perovskite sodium magnesium trifluoride (space group Pnma, No. 62) by r2SCAN → Na RMS displacement per axis at 0 K 0.067 Å, Mg RMS displacement per axis at 0 K 0.049 Å, F RMS displacement per axis at 0 K 0.063 Å
corundum-type Mg4Ta2O9 (space group P-3c1, No. 165) by r2SCAN → Mg RMS displacement per axis at 0 K 0.050 Å, Ta RMS displacement per axis at 0 K 0.027 Å, O RMS displacement per axis at 0 K 0.052 Å
ZnIrTaO6 (space group P42nm) by r2SCAN → Zn RMS displacement per axis at 0 K 0.042 Å, Ir RMS displacement per axis at 0 K 0.025 Å, Ta RMS displacement per axis at 0 K 0.029 Å, O RMS displacement per axis at 0 K 0.054 Å
Cu1 La2 O6 Rh1 (space group R-3, No. 148) by r2SCAN → La RMS displacement per axis at 0 K 0.035 Å, Cu RMS displacement per axis at 0 K 0.037 Å, Rh RMS displacement per axis at 0 K 0.031 Å, O RMS displacement per axis at 0 K 0.062 Å
K1 Sb1 Sn1 (space group P6_3mc, No. 186) by r2SCAN+rVV10 → K RMS displacement per axis at 0 K 0.069 Å, Sn RMS displacement per axis at 0 K 0.045 Å, Sb RMS displacement per axis at 0 K 0.045 Å
NaCuMnSe2 (space group P3m1) by r2SCAN → Na RMS displacement per axis at 0 K 0.074 Å, Cu RMS displacement per axis at 0 K 0.059 Å, Mn RMS displacement per axis at 0 K 0.051 Å, Se RMS displacement per axis at 0 K 0.045 Å
cadmium germanium nitride (space group I-42d, No. 122) by r2SCAN → Cd RMS displacement per axis at 0 K 0.037 Å, Ge RMS displacement per axis at 0 K 0.033 Å, N RMS displacement per axis at 0 K 0.051 Å
manganese fluosilicate (space group R-3, No. 148) by r2SCAN+U → Mn RMS displacement per axis at 0 K 0.046 Å, Si RMS displacement per axis at 0 K 0.043 Å, F RMS displacement per axis at 0 K 0.063 Å